DFT results

tetragonal Mn2Pd9Sb in #123; DFT-r2SCAN; resistivity–mean free path product along the worst axis 16.0 ×10⁻¹⁶ Ω m²; spin polarisation of the current 22 %
monoclinic CoSn3Te in #4; r2SCAN+rVV10; resistivity–mean free path product along the worst axis 96.3 ×10⁻¹⁶ Ω m²; spin polarisation of the current 8 %